Simulation summary

At the rev-vdW-DF2//r²SCAN+rVV10 level, the SiF<sub>4</sub>/amorphous SiO<sub>2</sub> adsorption system, dried surface with strained, exposed silicon and 1.4 free OH per nm² (undissociated, 0.69 molecules/nm²) (remark: the same calculation in r2SCAN+rVV10 missed its lab check; one small patch, and a learned potential made the glass; the surface is metastable, as it has a lower form; at best metastable, as a reacted form is lower in r2SCAN+rVV10) shows an adsorbate binding energy E<sub>b</sub> (more negative = stronger binding) of -0.35 eV.
According to rev-vdW-DF2//r²SCAN+rVV10, AlMe2Cl adsorbed on hydroxylated monoclinic ZrO2(-111), with 4.5 bridging OH per nm² (coverage 0.75 per nm², intact) (remark: not checked against measurements; partly dissociated, with a bond stretched by over 18%; counts from the monomer, though the vapour can be largely dimers; a bond of the surface opens) has an adsorbate binding energy E<sub>b</sub> (more negative = stronger binding) of -2.41 eV.
According to RPBE-D3//r²SCAN+rVV10, N<sub>2</sub>H<sub>4</sub> adsorbed on freestanding monolayer h-BN (undissociated, 0.74 molecules/nm²) (remark: not checked against measurements) has an adsorbate binding energy E<sub>b</sub> (more negative = stronger binding) of -0.22 eV.
According to ωB97M-V//r²SCAN+rVV10, HfI4 adsorbed on a free monolayer of MoS2 (coverage 0.72 per nm², intact) (remark: not checked against measurements) has an adsorbate binding energy E<sub>b</sub> (more negative = stronger binding) of -0.71 eV.